Simulation summary

Within rev-vdW-DF2, F* on Rh(111) with 11.9 pre-adsorbed O* per nm² (lateral cell area: 1.01 nm²) is found to have a minimum adsorbate–surface F–Rh distance of 1.93 angstrom.